Calculated properties

HfZr2S3Se3 (space group No. 146), nanosheet, 1 layer thick / r²SCAN+D3(BJ) / energy of cleavage 0.34 J/m²
TiTa3Nb2C3 (space group No. 156) / r²SCAN+rVV10 / D(E) averaged from about 0.4 eV below to about 0.4 eV above E_F 0.457 states/eV per atom
Ag7Sn3 (space group No. 12) / vdW-DF-cx / D(E) averaged from about 0.4 eV below to about 0.4 eV above E_F 0.318 states/eV per atom
In2BP2As (space group Cm) / LDA (remark: doubtful: the gap is so narrow that the bands may be crossed or inverted) / calculated bandgap 0.03 eV